First-principles data

Formula; Space group; Case; Functional; Remark; Result
SnF4 (bulk); I4/mmm; etch reaction SnF4(s) + PEt3(g) → SnF4(PEt3)(g); rev-vdW-DF2//r2SCAN+rVV10; only r2SCAN+rVV10 has a lab check's verdict; ΔE_overall per atom removed -0.07 eV
antipolar Pbca-Hf0.5Zr0.5O2 with 12.5% of the host cations replaced by aluminum and 6.25% by tungsten; -; fully relaxed, single Hf13Zr13Al4W2O64 SQS; r2SCAN+rVV10; -; "effective coordination number of Al 5.1; average bond length l_av of Al 1.950 angstrom; effective coordination number of Hf 6.8; average bond length l_av of Hf 2.129 angstrom; effective coordination number of Zr 6.7; average bond length l_av of Zr 2.137 angstrom"
t-Hf0.5Zr0.5O2 (110) slab in vacuum (P42/nmc, 6 cation layers); -; hkl relative to a 3.6 Å × 3.6 Å × 5.2 Å cell, alternating Hf and Zr cation planes, each surface covered with 4 H2O per 26 Å² cell; r2SCAN on r2SCAN+rVV10 geometries; "the same calculation in r2SCAN+rVV10 missed its lab check; the bare film is only metastable"; energy of adsorption on the initially bare film, per H2O (negative when energetically favoured) -1.224 eV
4H-SiC; P63mc; Cl on C's site next to Sc on Si's site, 4H polytype, charge -2, C1 symmetry; RPBE at r2SCAN's lattice; -; defect bond length d_Cl-Si (shortest) 2.174 angstrom
C; Fd-3m; N on C's site, charge -1, C3v symmetry; RPBE at r2SCAN's lattice; -; interatomic distance d_N–C from the defect N, averaged over 3 adjacent C atoms 1.445 angstrom
PtAl2; Fm-3m; fluorite-type structure, under a constant hydrostatic pressure of 4 GPa, in shear on (001) along [110], other stresses relaxed, stress and strain counted from the hydrostatic state; r²SCAN; -; min. phonon freq. (7% shear strain, small-supercell q-points, excl. Γ acoustic modes, imaginary if < 0) 1.24 THz
intermediate in the aqueous oxidation of the Si-H bond of Si(SiH3)3-H (a cluster model of silicon) by H2O2; -; "2 further explicit waters, etchant at 1 mol/L, multistep oxidation; at this point: adduct"; ωB97M-V/SMD//B3LYP-D4; -; "Wiberg bond index of the Si–H bond to the leaving group 0.73; IAO partial charge of the central Si 0.22 e; partial charge on the leaving hydrogen from intrinsic atomic orbital analysis -0.27 e; Wiberg bond index (WBI) for the new Si-O bond 0.30"
Si22C22O33H66 supercell representing low-k OSG (SiCOH) with one terminal methyl per Si; -; reaction Si-CH3 + CH3OH → Si-OCH3 + CH4 of one molecule with one Si-CH3 bond, one 1.84 Å bond selected for a low-lying TS, attacked Si [3 O, 1 C], leaving C [3 H, 1 Si], angles 111°, 111°, 112° to the bond, bare, before the molecule; r2SCAN+rVV10; the glass is a bond-switching model; "Bader effective charge of the Si being attacked 3.14 e; net atomic charge of the leaving C from Bader analysis -0.73 e"
anatase-phase TiO2/SnO2 superlattice with (001) interfaces; -; 5/1 cation monolayers per period, unstressed, I-4m2 phase, axes as in the undistorted anatase cell, a ≤ b; DFT-LDA; the same calculation in PBEsol on the r2SCAN+rVV10 structure missed its lab check; "aa component of the electronic dielectric tensor 6.37; relative permittivity at optical frequencies for E ∥ b 6.37; high-frequency relative permittivity parallel to the c axis 5.80"
Fd-3m diamond doped to a level of 2.8×10²¹/cm³ by replacing 1.56% of its C with Te; -; periodic doping, neutral charge state, lattice vectors held at pristine r2SCAN values, 3m symmetry at the dopant, SOC off; HSE06 on r2SCAN geometries; "not checked against measurements; another form is close in energy, and other methods may prefer it; one dopant per cell can't show mixed charge states"; free-carrier-to-dopant ratio n_free/N_dop (carriers in host bands) 0.00
the aqueous cleavage of the Ge-Si bond of GeH2(OH)-SiH3 (a cluster model of SiGe) by HF with H3O⁺; -; 3 further explicit waters, etchant at 1 mol/L, its parts already together, an alternative to the lowest path found, associative path; ωB97M-V/SMD//B3LYP-D4; "this method missed its lab check; ωB97M-V's barriers for Ge and SiGe are far above those from measured etch rates"; effective activation Gibbs energy at 25 °C (maximum rise above the lowest preceding minimum, reactants included) 173.4 kJ mol⁻¹
insertion reaction SiH3N(CH3)2 + SiHCl → CH3N(CH3)SiH2SiH2Cl in the gas phase; -; -; ωB97M-V//ωB97X-D3(BJ); -; "Eckart tunneling coefficient of the highest-lying transition state at 100 °C 1; Eckart tunneling coefficient of the highest-lying transition state at 200 °C 1; Eckart tunneling coefficient of the highest-lying transition state at 300 °C 1; Eckart tunneling coefficient of the highest-lying transition state at 400 °C 1"
gas-phase dissociative electron attachment e⁻ + Y(NMe2)3 → Y(NMe2)2⁻ + NMe2; -; -; B2GP-PLYP-D3(BJ)//ωB97X-D3(BJ); not checked against measurements; thermodynamic threshold (T = 0 K) 2.85 eV
amorphous In-Ga-Zn oxide (In:Ga:Zn = 2:3:1); -; "O atom (bonded to 3 Ga; 3.96 Å from the defect) at interstitial H (charge +1; as a hydroxyl; nearest metals Ga at 2.3 Å, Zn at 2.5 Å, In at 2.6 Å, Ga at 3.0 Å and In at 3.2 Å)"; r²SCAN; "such values missed their lab check; a learned potential made the glass"; "¹⁷O NMR quadrupolar coupling parameter C_Q 5.23 MHz; electric field gradient asymmetry parameter 0.12"
orthorhombic dimolybdenum carbide (Mo2C); Pbcn; Mg_Mo center, chemical potentials bounded by the elemental phases or spontaneous vacancy formation, competing compounds not considered; PBEsol on r2SCAN geometries; not checked against measurements; "heat of solution of bulk magnesium at the Mo-rich limit 0.88 eV; heat of solution of bulk magnesium at the C-rich limit 0.57 eV"
B-doped InGaZnO4 (R3m, 25% of Zn sites substituted, 3.1×10²¹ cm⁻³); -; crystalline, Ga and Zn in distinct layers, ordered neutral dopants, lattice constants fixed at pristine r2SCAN values, dopant site symmetry m, SOC neglected; r²SCAN; "not checked against measurements; the host is distorted throughout the cell; another form is close in energy, and other methods may prefer it"; "band velocity at E_F normalised to the undoped value after correction for band folding by the dopant array 0.96; unfolded-band spectral weight at k_F 86 %; fraction of the band's weight on boron at the Fermi surface 0.6 %; host band weight on the substitution site before doping (at the Fermi surface) 1.9 %"
hafnon (hafnium silicate); -; Ge_Hf center, charge +1, spin 1/2, about C1 symmetry, nucleus: Hf with 8 O at 2.06 to 2.37 Å, 2.16 Å from the atom with the most spin; r2SCAN on HSE06 geometries; the isotropic part lacks core polarization; "¹⁷⁷Hf isotropic hyperfine parameter a_iso -15.1 MHz; dipolar ¹⁷⁷Hf hyperfine coupling constant T (A∥ = a_iso + 2T) 0.41 MHz"
the reaction CHCHCHC* → CHCHC* + CH* on Mo/Si-terminated tetragonal MoSi2(110); -; -; harmonic transition-state theory on rev-vdW-DF2; this method missed its lab check on barriers; "base-10 logarithm of the forward reaction rate constant in s⁻¹ at 200 °C -0.4; base-10 logarithm of the forward reaction rate constant in s⁻¹ at 300 °C 2.1; base-10 logarithm of the forward reaction rate constant in s⁻¹ at 400 °C 3.8; log10 of the reverse rate coefficient in s⁻¹ per surface site at 300 °C, for unit coverages of the reacting species -5.7"
bare Mo(110); -; "N atom (in C8H24N4Ta; bonded to 2 C and Ta, and to Mo of the surface; one of 3 alike) of the adsorbed product of the step Ta(NMe2)5 → Ta(NMe2)4* + NMe2*, coverage 0.89 per nm²"; r2SCAN ΔSCF on r2SCAN+rVV10 geometries; "not checked against measurements; the product may have lower forms"; "core-level N 1s binding-energy shift (relative to N bonded to 2 C and Ta in gaseous Ta(NMe2)5, a mean over 5 such atoms, after adding the adsorbate-free surface's work function) 0.94 eV; initial-state part of the N 1s shift (relative to N bonded to 2 C and Ta in gaseous Ta(NMe2)5, a mean over 5 such atoms, after adding the adsorbate-free surface's work function) 2.98 eV; final-state (screening) part of the N 1s shift (relative to N bonded to 2 C and Ta in gaseous Ta(NMe2)5, a mean over 5 such atoms, after adding the adsorbate-free surface's work function) -2.04 eV"
α-cristobalite SiO2(101) with 4.9 single silanols per nm²; -; "reaction O-Cu(acac)* + H2O → O-Cu(OH)* + Hacac (co-reactant's ligand exchange; following O-H* + Cu(acac)2 → O-Cu(acac)* + Hacac; the grafted Cu is bonded to one O of the surface), 1.63 nm² cell"; RPBE//r2SCAN+rVV10; not checked against measurements; "adsorption energy of the reactant before it reacts (negative values mean binding) -0.25 eV; ΔE_rxn from the separated reactants to the separated products 0.58 eV; reaction energy excluding product desorption (separated reactants to adsorbed products) 0.61 eV; product desorption energy -0.03 eV"
bare Ti(0001); -; ordered monolayer of the carboxylic acid C9H18O2 (R-COOH → RCOO* + ½ H2, R = octyl); rev-vdW-DF2; "not checked against measurements; r2SCAN+rVV10's magnetism here may be an artefact; a small difference, which magnifies errors; at one density or more, a carboxylate has bent over, and binds through its carbon too; at one density or more, without spin, though the layer may be magnetic"; "incremental reaction energy per added molecule (3.85 → 4.49 nm⁻², negative if exothermic) -5.4 eV; incremental reaction energy per added molecule (4.49 → 5.39 nm⁻², negative if exothermic) -3.2 eV"
TaCl5* → TaCl4* + Cl* on Si-terminated TaSi2(10-12) with 7.9 Cl nm⁻² preadsorbed; -; surface cell area 1.53 nm²; r2SCAN+rVV10//rev-vdW-DF2; "the same calculation in rev-vdW-DF2 missed its lab check on clean surfaces' barriers; the layer has a lower arrangement that the search missed; the saddle has no imaginary mode on a rigid slab; the surface itself rearranges; counts from the reactant's rearranged layer; the top may be too high, as its layer is in a higher form than the reactant's; may include a further rebuilding of the surface; it binds differently on the clean surface"; transition-state destabilization relative to the clean surface, both energies referenced to the gas (positive = less stable) 3.07 eV
transition state for gas-phase abstraction from RuH2(PF3)4 by atomic hydrogen to give RuH(PF3)4 and H2; -; doublet reaction channel; ωB97X-D3(BJ); -; "imaginary frequency magnitude 462 cm-1; Hirshfeld fragment charge (first reactant) -0.01 e; fragment spin population of reactant 1 0.17"
metathesis reaction GeH2(CH2CH3)2 + Zn(C2H5)2 → GeH(CH2CH3)3 + ZnH(C2H5) in the gas phase; -; -; transition-state theory with Eckart tunneling on PW6B95-D3(BJ)//ωB97X-D3(BJ); not checked against measurements; "log10(k_∞/cm³ molecule⁻¹ s⁻¹) at 100 °C -34.1; log10(k_∞/cm³ molecule⁻¹ s⁻¹) at 200 °C -30.3; log10(k_∞/cm³ molecule⁻¹ s⁻¹) at 300 °C -27.8; log10(k_∞/cm³ molecule⁻¹ s⁻¹) at 400 °C -26.1"
a-In-Ga-O (cation ratio In:Ga = 1:2); -; "Ga atom (neighbours O at 1.80, 1.80 and 1.85 Å; nearest metal Ga at 3.18 Å; 1.88 Å from the defect) at an O vacancy with one H 3.7 Å away (charge 0; as H on metal; the missing O was bonded to 3 Ga; the metals nearest to the vacant site are Ga at 1.8 Å, Ga at 1.9 Å, In at 2.7 Å, Ga at 2.9 Å and Ga at 3.8 Å)"; HSE06 on r2SCAN geometries; "not checked against measurements; a learned potential made the glass; this method's Ga and In couplings were 30 to 70% too small in two measured radicals; the isotropic part lacks core polarization; this form is never the stable one in HSE06"; "A_iso(⁶⁹Ga) 256 MHz; ⁶⁹Ga hyperfine tensor principal component with the smallest absolute value 237 MHz; ⁶⁹Ga hyperfine coupling A_yy (intermediate-magnitude principal value) 239 MHz; ⁶⁹Ga hyperfine tensor eigenvalue of greatest magnitude 291 MHz"
hexagonal La2O3(0001) hydroxylated to 10.0 OH/nm²; -; "reaction O-AlMe(OiPr)* + H2O → O-Al(OH)(OiPr)* + CH4 (co-reactant's ligand exchange; following O-H* + AlMe2(OiPr) → O-AlMe(OiPr)* + CH4; the grafted Al is bonded to one O and one OH of the surface), 1.20 nm² surface cell"; transition-state theory on ωB97M-V//r2SCAN+rVV10; r2SCAN+rVV10 missed its lab check on barriers; "common logarithm of the barrier-crossing frequency per free site, in s⁻¹, from the gas at 1 Torr and 100 °C -5.8; common logarithm of the barrier-crossing frequency per free site, in s⁻¹, from the gas at 1 Torr and 200 °C -4.3; common logarithm of the barrier-crossing frequency per free site, in s⁻¹, from the gas at 1 Torr and 300 °C -3.3; common logarithm of the barrier-crossing frequency per free site, in s⁻¹, from the gas at 1 Torr and 400 °C -2.5; log10 of the rate constant in s⁻¹ from the adsorbed state at 100 °C -3.6; log10 of the rate constant in s⁻¹ from the adsorbed state at 200 °C -0.3"
Ru(CH2CHCHCH2)(PhEt) adsorbed on Ru(0001) precovered with 3.8 NH per nm²; -; 1.59 nm² cell, PhEt: ethylbenzene; RPBE//rev-vdW-DF2; "the same calculation in rev-vdW-DF2 missed its lab check on clean surfaces; a bond is so stretched that an adsorbate may be little more than its pieces"; "E_ads (negative if bound) 0.50 eV; change in adsorbate binding energy from the clean surface (positive = weakened, negative = strengthened) 1.24 eV"
gaseous SnH2Br; -; name: bromodihydridotin; G0W0@ωB97X-D3(BJ)//ωB97X-D3(BJ); not checked against measurements; "E_B of occupied level 1 (numbered from the HOMO, degenerate levels grouped) 8.8 eV; E_B of occupied level 2 (numbered from the HOMO, degenerate levels grouped) 10.6 eV; E_B of occupied level 3 (numbered from the HOMO, degenerate levels grouped) 10.8 eV; E_B of occupied level 4 (numbered from the HOMO, degenerate levels grouped) 11.1 eV; E_B of occupied level 5 (numbered from the HOMO, degenerate levels grouped) 11.9 eV; E_B of occupied level 6 (numbered from the HOMO, degenerate levels grouped) 12.2 eV"
HfCl4 + (CH3)2NNH2 → Hf(CH3N(CH3)NH)Cl3 + HCl (protonolysis, gas phase); -; -; PW6B95-D3(BJ)//ωB97X-D3(BJ); "the same calculation in ωB97M-V missed its lab check on activation energies; the saddle lies below the separated products"; enthalpic barrier at 298 K from infinitely separated reactants along the singlet reaction path 10.8 kJ mol⁻¹
rutile cell of 16 TiO2 formula units in which 2 Y and 1 W occupy Ti sites; -; stress-free P1 structure, lowest-energy arrangement identified; GGA-PBEsol; "not checked against measurements; the rutile cell can't hold a distortion that may lower it"; "lowest non-acoustic phonon frequency at the gamma point (48-atom cell, LO-TO splitting omitted) 40 cm-1; highest Γ-point optical phonon frequency (48-atom cell, without LO-TO splitting) 856 cm-1"
α-alumina; R-3c; V_Al–Hf_Al complex, charge +2, spin 2, about C1 symmetry, nucleus: O with 3 Al at 1.84 to 2.01 Å, 3.07 Å from the atom with the most spin; HSE; the ground state is unsure; "¹⁷O A-tensor eigenvalue of smallest magnitude 15.9 MHz; ¹⁷O principal hyperfine coupling constant (middle by magnitude) 16.1 MHz; ¹⁷O principal hyperfine coupling constant (largest in magnitude) -68.6 MHz; core contribution to the ¹⁷O Fermi contact term 23.7 MHz"
single Zn adatom at a close-packed step of Ag(100); -; -; transition-state theory on RPBE with r2SCAN+rVV10's prefactor; the same calculation in r2SCAN+rVV10 missed its lab check on barriers; "per-path rate constant for interlayer hopping down the step at 25 °C 1.8e+09 s⁻¹; per-path rate constant for interlayer hopping down the step at 100 °C 8.9e+09 s⁻¹; per-path rate constant for interlayer hopping down the step at 250 °C 5.5e+10 s⁻¹; per-path rate constant for interlayer hopping down the step at 400 °C 1.5e+11 s⁻¹"